Compound & Space group & Case & Functional & Remark & Result \\
\hline
H6FeO3F3 & R3m & - & LDA+U & not the ground state & maximum atom-resolved spin moment 4.226 μ_B \\
MgNiPdSi2Sr & P21/m, no. 11 & - & PET-OMat-S (machine-learned potential) & - & atomic volume 19 Å³ per atom \\
Bi2O8Sr3 & R-3m, no. 166 & - & mTASK & - & CBM effective mass 0.46 m_0 \\
AgAlCu5Rh & Pmm2, no. 25 & - & PBEsol & - & ΔE_f 0.0 eV/atom \\
Sc2VPO8 & Amm2 & - & PBEsol & - & ΔE_f -2.9 eV/atom \\
BiGa2O8Ta & Cmmm, no. 65 & at 6 GPa & PBEsol & - & G_VRH 90.50 GPa; VRH-averaged elastic modulus E 239.2 GPa; polycrystalline Poisson's ratio ν (Hill average) 0.321; polycrystalline longitudinal sound velocity 6.459 km s⁻¹; S-wave velocity of the polycrystalline material 3.315 km s⁻¹ \\
Co2F8NiSr & P2/m, no. 10 & - & SOGGA & not the ground state & net magnetic moment μ 0.7 Bohr magnetons per atom \\
Cr7Ga3 & C2/m, no. 12 & - & PBEsol+DMFT & - & maximum dynamically screened moment of a d shell in the paramagnetic state 0.844 μ_B; largest unscreened (instantaneous) d-shell local moment 2.229 μ_B; QP mass enhancement 1.610 \\